{"compound": "ScCrOSe2", "space_group": "Pnma", "method": "r²SCAN", "highest magnetic moment on any atom [μ_B]": 2.57, "saturation magnetic polarisation J_s [T]": 0.40, "energetic preference for ferromagnetism over the lowest-lying alternative ordering [meV per magnetic atom]": 1}
{"compound": "SrV2O5", "space_group": "Pmmn, orthorhombic", "method": "r²SCAN", "highest magnetic moment on any atom [μ_B]": 0.70, "saturation magnetic polarisation J_s [T]": 0.00, "energetic preference for ferromagnetism over the lowest-lying alternative ordering [meV per magnetic atom]": -20}
{"compound": "GdInSe2", "space_group": "R-3m, rhombohedral", "method": "r²SCAN", "highest magnetic moment on any atom [μ_B]": 7.00, "saturation magnetic polarisation J_s [T]": 0.00, "energetic preference for ferromagnetism over the lowest-lying alternative ordering [meV per magnetic atom]": -3}
{"compound": "YCoGa2", "space_group": "Cmmm", "method": "r²SCAN", "highest magnetic moment on any atom [μ_B]": 1.22, "saturation magnetic polarisation J_s [T]": 0.00, "magnitude of the spin polarisation P at the Fermi energy [%]": 0.00, "energetic preference for ferromagnetism over the lowest-lying alternative ordering [meV per magnetic atom]": -66}